Simulation summary

| formula | space group | case | functional | remark | result |
|---|---|---|---|---|---|
| PtNiSi2 | - | (010) film, about 12 Å thick (on the ordered crystal's own axes) | GGA-PBEsol | - | work function 4.8 eV |
| Y2Sc2AlInN6 | #10 | - | WC | doubtful: it includes the strain energy of another functional's geometry | mixing enthalpy with respect to P2/m YScInN3 and P2/m YScAlN3 52.79 meV per atom |
| rock-salt cesium chloride (110) | #225 | 9.8 Å film | DFT-LDA | - | EA 1.6 eV |
| ordered Hf0.8Zr0.2N | #139 | - | GGA-PBEsol | - | length of lattice vector a 3.182 Å; length of lattice vector c 22.56 Å |